First-principles data

clean MgO(100) surface, C atom (bonded to 3 H and Si; one of 3 alike) of intact adsorbed SiMe3(NMe2), areal coverage of 0.71 per square nanometer
functional: HSE06 ΔSCF on r²SCAN+rVV10 geometries
remark: not checked against measurements
C 1s CLS (reference: C bonded to 3 H and 1 Si in gaseous TMSDMA): -0.41 eV

COOH* decomposition to CO* + OH* on an Si-terminated IrSi(011) slab with axes labelled so that b < a < c
functional: harmonic transition-state theory on optB88-vdW//rev-vdW-DF2
remark: the same calculation in rev-vdW-DF2 missed its lab check on barriers; the saddle is mainly another motion than the bond's breaking
lg(k_fwd/s⁻¹) at 200 °C: 3.7
lg(k_fwd/s⁻¹) at 300 °C: 5.5
lg(k_fwd/s⁻¹) at 400 °C: 6.7
300 °C reverse rate constant per site at unit coverages, log10(k/s⁻¹): -3.9

an isolated pair of neutral Cr and Os atoms, lowest electronic state found, head-on collision, by centre-of-mass energy
functional: scalar-relativistic LDA
remark: not checked against measurements
r_min(E = 300 eV): 0.841 Å
r_min(E = 1000 eV): 0.635 Å
r_min(E = 3000 eV): 0.4581 Å

bilayer of a-Al₂O₃ on top of a-InGaZnO₄, O atom (bonded to 2 Al at 1.70 to 1.77 Å with an angle of 133°; 2.2 Å from the defect's centre; 2.2 Å into the amorphous Al2O3 from the interface) at an O vacancy (charge 0; 0.4 Å into the amorphous Al2O3 from the interface) in a stack
functional: r²SCAN ΔSCF on HSE06 geometries
remark: atoms' shifts narrowly missed their lab check; one small model of the interface; includes a wider rearrangement of the stack; the band offset between the layers probably has the wrong sign; not converged with the cell's size
core-level shift (CLS) of O 1s from its mean binding energy inside the pristine (defect-free) amorphous InGaZnO₄: -0.44 eV

clean AlN(10-10) surface, surface Al atom (bonded to 3 N, and to C of the adsorbate; level with the adsorbate-free surface's top heavy atom) beside reacted AlMe3 (split into C2H6Al (on Al and N) and CH3 (on Al)), areal coverage of 1.08 per square nanometer
functional: HSE06 ΔSCF on r²SCAN+rVV10 geometries
remark: its lab check passed, but had no case like this; its calibration, in a metal, may not carry over; other products may be lower
Al 2p3/2 core-level binding energy (CLBE, from the surface's pre-adsorption vacuum level, aligned to one measured peak): 78.21 eV

Cr–Se pair (neutral atoms, isolated), lowest-energy state found, μ > 0 for Se(δ+) polarity
functional: scalar-relativistic r²SCAN
dipole moment μ at an interatomic distance of 0.6 Å: 1.59 D
dipole moment μ at an interatomic distance of 0.7 Å: 1.54 D
dipole moment μ at an interatomic distance of 0.8 Å: 1.46 D
dipole moment μ at an interatomic distance of 0.9 Å: 0.89 D
dipole moment μ at an interatomic distance of 1 Å: -0.30 D
dipole moment μ at an interatomic distance of 1.1 Å: 0.71 D

hydroxylated monoclinic ZrO2(001), with 7.5 bridging OH per nm², etch step *Zr + *OH + HF(g) → *Zr-F + H2O(g) (HF turning OH into H2O), 1.07 nm² cell
functional: RPBE//r²SCAN+rVV10
remark: not checked against measurements; other bonds change too
overall reaction energy at the most favorable site found, separated reactants to separated products: -0.59 eV

gas-phase reaction Si(tBu)(OMe)3 → SiH(OMe)3 + Me2C=CH2
functional: PBE0-D3(BJ)
remark: not checked against measurements
reaction enthalpy change, ΔH_rxn (298 K): 118.6 kJ mol⁻¹
entropy of reaction at 298 K and 1 bar: 185 J/(mol K)

Ta(CH₃)₂Cl₂/ε-TaN(10-11) (N-terminated surface)
functional: RPBE//rev-vdW-DF2
remark: the same calculation in rev-vdW-DF2 missed its lab check; some starts fell apart, so it may be short-lived
formation energy ΔEf with respect to solid tantalum and gaseous CH₄, HCl and H₂: -1.55 eV

W–Au pair (neutral atoms, isolated), lowest electronic state found, relative to the separated-atom limit
functional: scalar-relativistic Hartree-Fock
remark: not checked against measurements; lacks spin-orbit coupling, which matters here
interaction potential at an internuclear distance of 1.8 Å: 10.06 eV
interaction potential at an internuclear distance of 2 Å: 3.885 eV
interaction potential at an internuclear distance of 2.2 Å: 1.058 eV
interaction potential at an internuclear distance of 2.4 Å: -0.160 eV

the aqueous equilibrium [Sn(OH)2(H2O)] ⇌ [Sn(OH)3]⁻ + H⁺
functional: ωB97M-V/SMD//B3LYP-D4 with 12 explicit outer waters plus a DLPNO-CCSD(T) correction found without them
remark: the same calculation in ωB97M-V/SMD missed its lab check; the method's mean absolute error on like measurements is 1.9 log units
ionisation constant pKa at 25 °C: 7.2

*SiHI₃ → *SiI₃ + *H on Mo₃Si(110) (Si-terminated)
functional: RPBE//rev-vdW-DF2
remark: not checked against measurements
ΔE_rxn (species adsorbed separately): -0.30 eV

a-In-Zn-O (cation ratio In:Zn = 1:1), Zn atom (bonded to 4 O; 3.55 Å from the defect) at an O vacancy (charge 0; the missing O was bonded to 1 In and 3 Zn; nearest metals In at 1.5 Å, Zn at 1.7 Å, Zn at 2.4 Å, Zn at 2.4 Å and In at 3.4 Å)
functional: r2SCAN
remark: not checked against measurements; a learned potential made the glass; with the core hole its sign may differ
initial-state Zn 1s binding energy relative to the average for zinc in the defect-free film: 0.22 eV
initial-state contribution to the Zn 1s binding energy shift, referenced to the same atom with no defect present: 0.13 eV

diamond cubic Si, substitutional bromine, [defect] = 1×10²⁰ cm⁻³, q = +1, ignoring scattering from mobile carriers
functional: r²SCAN + T-matrix and Boltzmann transport
remark: this method missed its lab check on dopants that give free carriers; rough, as its electronic state depends on the k-points
drop in κ_lat at room temperature: 62 %
extra thermal resistivity at room temperature: 9.9 m K/kW

the gas-phase dissociative ionization e⁻ + BCpCl2 → BCl2 + Cp⁺ + 2 e⁻
functional: B2GP-PLYP-D3(BJ)//ωB97X-D3(BJ)
remark: not checked against measurements
0 K thermochemical threshold energy: 11.83 eV

SiO2 on Si(001) (model 3), Si dangling bond (backed by three Si, a model of the Pb1 centre) with added F (charge 0; 0.2 Å into the Si from the interface; nearest its centre are F at 0.8 Å, Si at 0.8 Å and Si at 2.5 Å) in a stack
functional: PBEsol on HSE06 geometries
remark: atoms' shifts narrowly missed their lab check; one small model of the interface
initial-state O 1s BE shift due to the defect for the atom with the higher of 2 distinct values 3.8 Å from its center: 0.04 eV
defect-induced initial-state Si 2p core-level shift for one atom 3.9 Å from the defect center: 0.01 eV
defect-induced initial-state Si 2p core-level shift for one atom 4.0 Å from the defect center: -0.06 eV
defect-induced initial-state O 1s core-level shift for one atom 4.0 Å from the defect center: -0.05 eV
defect-induced initial-state Si 2p core-level shift for one atom 4.1 Å from the defect center: 0.05 eV
defect-induced initial-state Si 2p core-level shift for one atom 4.2 Å from the defect center: 0.06 eV